{"formula": "ScSbO4", "sg": "Cmmm", "xc": "HSE06+BSE", "n at 589 nm including e–h interaction": 2.086}
{"formula": "tellurium dioxide", "sg": "C2", "xc": "HSE06+BSE", "n at 589 nm including e–h interaction": 2.567, "experiment": "TeO2 (P41212): refractive index = 2.27 (at 633 nm)"}